Simulation summary

TiH(N(CH3)2)2Cl adsorbed on Al-terminated γ-TiAl(110)
functional: RPBE//rev-vdW-DF2
remark: the same calculation in rev-vdW-DF2 missed its lab check
formation energy relative to Ti(s), CH4(g), NH3(g), HCl(g) and H2(g): 1.38 eV

α-cristobalite SiO2(101) slab with single (Q3) silanols at a coverage of 4.9 nm⁻², Cl atom (bonded to Al; accepting an H bond from O) of intact adsorbed AlCl, areal coverage of 0.61 per square nanometer
functional: r²SCAN on r²SCAN+rVV10 geometries
remark: at best metastable, as a reacted form is lower
Q_Bader of Cl (ground state): -0.83 e
Cl Bader charge (core-hole state, incl. hole charge): -0.03 e
Bader electron gain ΔN of the adsorbate in response to core ionization (overestimates the transferred charge): 0.15

amorphous phase of In-Ga-Zn-O with 3:2:1 cation stoichiometry, O atom (neighbours Ga at 1.82 Å (which has 4 O), In at 2.11 Å (6 O), In at 2.21 Å (4 O); 2.77 Å from the defect) at interstitial H (charge -1; as H on metal; nearest metals In at 1.7 Å, Zn at 2.8 Å, In at 3.1 Å, Ga at 3.2 Å and Ga at 3.2 Å)
functional: HSE06 ΔSCF on r²SCAN geometries
remark: not checked against measurements; a learned potential made the glass; usually not the lowest form at this charge; without the cell's charged background, about 0.2 eV higher per unit of positive charge
core-electron binding energy shift ΔCEBE of O 1s from the O mean in the defect-free film: -0.59 eV

gas-phase ion-pair formation e⁻ + Mo(NtBu)H → Mo(NtBu)⁺ + H⁻ + e⁻
functional: B2GP-PLYP-D3(BJ)//ωB97X-D3(BJ)
remark: not checked against measurements; spin-contaminated
thermochemical threshold at 0 K: 8.41 eV

pristine MgO(100) after adsorption of 5.7 HCl/nm², removal of one surface atom as H2O(g), surface area of 1.41 nm² per cell
functional: r²SCAN+rVV10
remark: not checked against measurements; a rebuilt layer, which a real surface needn't reach; an upper bound
lowest removal energy found among the sites, with any ligands supplied by the surface: 2.42 eV

wurtzite GaN with 20.8% Sc on the cation sublattice, zero stress, one Ga38Sc10N48 special quasirandom structure (SQS)
functional: GGA-PBEsol
remark: not checked against measurements
clamped static relative permittivity perpendicular to the c axis: 10.85
static dielectric constant along c at fixed strain: 12.71

ruthenium vacancy at the aluminum-terminated (111) face of RuAl in the CsCl structure, bulk-truncated surface, most stable termination
functional: RPBE
remark: not checked against measurements; this ideal face wouldn't be stable in equilibrium; uses lower magnetic states in which it wasn't relaxed
effective formation energy, measured from the perfectly stoichiometric bulk crystal at 300 °C: 0.00 eV

Si(100)-(2×1), with one F on each dimer atom, etch step (*Si)2(*SiF)SiF + H2O(g) + H2O(g) → (*Si)2(*SiF)Si(OH) + HF(g) + H2O(g) (H2O replacing F, with a second H2O as the proton's relay), 1.18 nm² cell
functional: r²SCAN+rVV10
remark: not checked against measurements
coadsorption energy E_coads of both reactant molecules (negative = bound): -1.19 eV
reaction energy ΔEr (free reactants → free products): 0.29 eV
reaction energy before product desorption (relative to isolated reactants): -0.96 eV
product desorption energy (total for both gas molecules): 1.24 eV